Compound  Case  Method  ⁶⁷Zn quadrupolar coupling constant C_Q [MHz]  Integrated spin magnetization in the atom's Voronoi volume [electrons]
w-aluminum nitride  pair made of substitutional Hf on the Al site and substitutional Zn on the Al site (Hf_Al–Zn_Al), charge +1, spin 1/2, about Cs symmetry, nucleus: Zn with 4 N at 1.96 to 2.19 Å, part of the defect, 2.19 Å from the atom with the most spin  DD-PBE0 on HSE06 geometries  49.1  0.051